ωB97X-D3(BJ) run on gas-phase reaction MoCp2 + Si(NH2)4 → MoH(NHSi(NH2)3)Cp2, second reactant: a molecular model of an amino group; surface modeled: silicon nitride finished: activation entropy at 298 K and 1 bar (from separated reactants, triplet path) = -152.7 J/(mol K), zero-point contribution to the activation enthalpy (from separated reactants, triplet path) = -7.1 kJ/mol
ωB97X-D3(BJ) run on bimolecular gas-phase insertion step SiCl2 + SiCl4 → Si2Cl6 finished: activation entropy at 298 K and 1 bar (from separated reactants, singlet path) = -162.2 J/(mol K), zero-point contribution to the activation enthalpy (from separated reactants, singlet path) = 2.1 kJ/mol
ωB97X-D3(BJ) run on the gas-phase reaction WCl5 + SiF(OH)(OSiH3)2 → W(OSiF(OSiH3)2)Cl4 + HCl, second reactant: a molecular model of a silanol beside a fluoride; surface modeled: silica finished: activation entropy at 298 K and 1 bar (from separated reactants, doublet path) = -220.4 J/(mol K), zero-point contribution to the activation enthalpy (from separated reactants, doublet path) = -6.2 kJ/mol
ωB97X-D3(BJ) run on ligand-exchange pathway from MoF6 + SiH2Cl2 to MoClF5 + SiH2ClF in the gas phase finished: activation entropy at 298 K and 1 bar (from separated reactants, singlet path) = -172.2 J/(mol K), zero-point contribution to the activation enthalpy (from separated reactants, singlet path) = 6.4 kJ/mol